Computed values

| Crystal | Symmetry | Functional | Reflectance at a wavelength of 450 nm [%] | Reflectance at a wavelength of 550 nm [%] | Reflectance at a wavelength of 633 nm [%] | Reflectance at a wavelength of 650 nm [%] |
|---|---|---|---|---|---|---|
| Zn3Ga3Al2 | P-1 | r²SCAN | 87 | 85 | 84 | 84 |